DFT results

[DFT (PBE)] Sb2Te3, free-standing 2D crystal, ΔL/L0 = +4% along the in-plane direction orthogonal to a shortest lattice vector, other dimensions clamped: calculated energy gap = 0.75 eV
[DFT (PBE)] Ru2Co3Cu5 [P-6m2], ε_biax = -1% in the (10-10) plane: calculated energy gap = 0.00 eV
[DFT (PBEsol)] Y3ScIn4Ga4N12 [P3m1]: calculated energy gap = 1.24 eV
[PBE0] LiMnO2 [P2/c]: calculated energy gap = 4.15 eV
[HSE03] ScGaO3 [Pnma]: calculated energy gap = 5.87 eV
[DFT (PBE)] Li2CuCl3 [P-3m1]: calculated energy gap = 2.45 eV
[rev-vdW-DF2] Ru4Ge3Si [R3] (remark: doubtful: the gap is so narrow that the bands may be crossed or inverted): calculated energy gap = 0.13 eV
[DFT (PBEsol)] AlCu [P4/mmm], ε_biax = +2.25% in the (001) plane: calculated energy gap = 0.00 eV [measured: unstrained AlCu (body-centered orthorhombic): band gap 0 eV (metallic, no gap)]
[HSEsol] In2Al2Sb3As [R3m], fixed Ga2Al2Sb3As cell: calculated energy gap = 0.56 eV
[PBE0] Cu3TaSe2S2 [Cmm2]: calculated energy gap = 3.42 eV
[DFT (PBE)] MnRu2Si [Fm-3m], fixed MnCo2Si cell: calculated energy gap = 0.00 eV
[DFT (PBE)] In2Ga4ScAlSe12 [P1]: calculated energy gap = 0.66 eV
[revTPSS] YScIn2N4 [P2/m], +1% strain applied along the [100] axis: calculated energy gap = 1.76 eV
[HSE06@PBE] inverse spinel Mg2SnO4 [Imma]: calculated energy gap = 4.42 eV
[HSE06+D3(BJ)-ATM] Mo2SSe2Te [P3m1]: calculated energy gap = 0.86 eV
[DFT (PBEsol)] TiO2 [P3221]: calculated energy gap = 3.39 eV [measured: TiO2 (anatase, I41/amd): band gap 3.3 eV (approximate value)]